First-principles data

compound; symmetry; case; theory; result
Sn₂PbZnO₆; R3; -; r2SCAN meta-GGA; formation energy -1.61 eV per atom
Sc₅Ge₃; P6₃/mcm; +0.8% uniaxial strain along [1-100]; DFT (PBEsol); cell volume per atom 19.6 Å³/atom